Simulation summary

Task: estimate the SOGGA result for an Al$_{2}$WV$_{3}$C$_{2}$(11-20) slab (P3m1, no. 156) (7.3 Å slab).
Answer: near-Fermi-level density of states (DOS, window half-width ≈ 0.2 eV) 0.632 states/eV per atom

Q: What does DFT (LDA) give for a (100) film of SrAg5In (about 7 Å thick, with Hg for the outermost Ag) (remark: doubtful)?
A: The near-Fermi-level density of states (DOS, window half-width ≈ 0.2 eV) is 0.292 states/eV per atom.

Task: estimate the DFT-PBEsol result for the (101) surface of Zr2Ir (I4/mcm) (8.5 Å film).
Answer: near-Fermi-level density of states (DOS, window half-width ≈ 0.2 eV) 1.098 states/eV per atom

Q: What does DFT (r2SCAN) give for a slab model of the (001) surface of Zn$_{2}$Rh$_{4}$Sr$_{3}$ (≈8-Å-thick layer with the outermost Rh substituted by Pt, indices in the ordered crystal's lattice basis) (remark: doubtful)?
A: The near-Fermi-level density of states (DOS, window half-width ≈ 0.2 eV) is 0.671 states/eV per atom.

Task: estimate the hybrid DFT (HSE06) result for a RuW$_{8}$(110) slab (I4/mmm, no. 139) (13.3 Å slab).
Answer: near-Fermi-level density of states (DOS, window half-width ≈ 0.2 eV) 0.641 states/eV per atom

Task: estimate the HSE12 result for In$_{2}$PtIrMg$_{4}$ (P-6m2, no. 187).
Answer: near-Fermi-level density of states (DOS, window half-width ≈ 0.2 eV) 0.410 states/eV per atom

Q: What does r2SCAN+rVV10 give for a Ni$_{5}$Pd$_{2}$Co(001) slab (Immm, no. 71) (7.5 Å slab)?
A: The near-Fermi-level density of states (DOS, window half-width ≈ 0.2 eV) is 1.064 states/eV per atom, the spin polarization P close to the Fermi level is -75.35 % and the maximum local spin moment is 1.931 Bohr magnetons.

Task: estimate the DFT (LDA) result for the (010) surface of Y2NiGe (P21/m) (8.2 Å film).
Answer: near-Fermi-level density of states (DOS, window half-width ≈ 0.2 eV) 0.545 states/eV per atom

Q: What does DFT-PBEsol give for the (001) surface of ZrPtPd2 (Cmcm) (4.6 Å film)?
A: The near-Fermi-level density of states (DOS, window half-width ≈ 0.2 eV) is 0.670 states/eV per atom.

Task: estimate the hybrid DFT (HSE06) result for GaInPd$_{2}$ (P4/mmm, no. 123).
Answer: near-Fermi-level density of states (DOS, window half-width ≈ 0.2 eV) 0.289 states/eV per atom and average v$_{F}$ 9.812 10⁵ m/s

Task: estimate the DFT-PBEsol result for the (101) surface of FeCoPd4 (P4/mmm) (10.5 Å film).
Answer: near-Fermi-level density of states (DOS, window half-width ≈ 0.2 eV) 0.908 states/eV per atom, spin polarization P close to the Fermi level -67.48 % and maximum local spin moment 3.097 Bohr magnetons

Task: estimate the DFT-PBEsol result for a slab model of the (001) surface of Au$_{5}$Pd$_{4}$ (~12 Å slab cut parallel to {100} of the cubic parent structure, with Ag occupying the outermost Au sites).
Answer: near-Fermi-level density of states (DOS, window half-width ≈ 0.2 eV) 0.701 states/eV per atom